Simulation summary

| compound | space group | case | theory | remark | theoretical band gap [eV] | expt. |
|---|---|---|---|---|---|---|
| CuMnF$_4$ | P2$_1$/c, #14 | - | r2SCAN meta-GGA | - | 0.54 | - |
| SrNi$_2$Ge$_2$ | I4/mmm, #139 | - | r2SCAN meta-GGA | - | 0.00 | band gap = 0 eV (ThCr2Si2 type, a metal, no gap) |
| Eu$_3$Lu$_4$O$_9$ | C2/m, #12 | - | r2SCAN meta-GGA | - | 0.00 | - |
| Cr$_4$O$_5$(OH)$_3$ | Pm, #6 | - | PBE+U | - | 0.00 | - |
| BaCu2O4 | Fmmm | - | HSE06 hybrid DFT | - | 2.67 | - |
| Sm2O3 | P-3m1 | - | HSE06 hybrid DFT | 4f levels left out | 5.41 | Sm2O3 (phase not stated): band gap = 5.0 eV |
| Mg$_2$CdZn$_2$Te$_5$ | I-4m2, #119 | - | HSEsol | - | 2.26 | - |
| bismuth indate (BiInO$_3$) | R-3, #148 | - | HSE06 hybrid DFT | - | 2.84 | - |
| Na$_2$CoO$_3$ | Cmcm, #63 | - | r2SCAN meta-GGA | - | 1.20 | - |
| Tl2Cd3Te4 | P42/nnm | - | HSE06 hybrid DFT | - | 1.03 | - |
| Mn$_4$Te$_3$Se | I-42m, #121 | - | HSE06 hybrid DFT | - | 2.80 | - |
| BeBrF | P2$_1$/c, #14 | start: r²SCAN | GW (G₀W₀@r2SCAN) | - | 9.00 | - |
| LiCaCl$_3$ | R3c, #161 | - | r2SCAN0 | - | 8.35 | - |
| RbSnBi | P6$_3$mc, #186 | - | HSE06 hybrid DFT | - | 0.19 | - |
| Pb$_2$TiSnO$_6$ | P4mm, #99 | - | HSE06 hybrid DFT | - | 3.43 | - |
| elpasolite Cs$_2$NaLuCl$_6$ | - | - | PBE0 | - | 7.46 | - |